formula & symmetry & functional & remark & highest optical phonon frequency at Γ [1/cm] \\
\hline
ZrSnS4 & #10 & PET-OMat-S+D3(BJ) (machine-learned potential) & without LO-TO splitting & 332 \\
VSnS4 & #10 & PBE+D3(BJ) & without LO-TO splitting & 334 \\
VPtNi & #44 & MACE-MPA-0 (machine-learned potential) & without LO-TO splitting & 220 \\
PtCuAl3 & #156 & PBE & without LO-TO splitting & 363 \\
B3N2P & Cm & MACE-MPA-0 (machine-learned potential) & doubtful; without LO-TO splitting & 966 \\
FePt2Hg & #123 & PBE & without LO-TO splitting & 244 \\
NbW2Mo2 & Cm & SevenNet-l3i5 (machine-learned potential) & without LO-TO splitting & 210 \\
In2GaAl2P5 & #160 & SevenNet-0 (machine-learned potential) & without LO-TO splitting & 408 \\
SnSi2Ge3 & #156 & PBEsol & without LO-TO splitting & 389 \\
TaVP2 & Imm2 & PET-OMat-S (machine-learned potential) & without LO-TO splitting & 384 \\
BaSrF4 & R-3m & PBE & without LO-TO splitting & 290 \\
PdSeS & Pca21 & PBEsol & without LO-TO splitting & 372 \\
zinc tin diarsenide (ZnSnAs2) & #156 & LDA & without LO-TO splitting & 258 \\
ordered Ta0.5Nb0.5N & #164 & PET-OMAD-S (machine-learned potential) & without LO-TO splitting & 518 \\
Ti6C5N & C2/m & PET-OMAD-S (machine-learned potential) & without LO-TO splitting & 717 \\
Nb2VCN2 & #139 & PET-OMat-S (machine-learned potential) & without LO-TO splitting & 777 \\